Calculated properties

GaAl₂PAs₂(100) surface (No. 71), slab thickness = 3.6 Å / DFT (PBEsol) / E_surf 0.54 J/m^2
MgTaN₂ (magnesium tantalum nitride) (No. 141), (101) surface plane, slab thickness = 3.8 Å / HSEsol+SOC (remark: doubtful: it includes the strain energy of another functional's geometry) / E_surf 2.66 J/m^2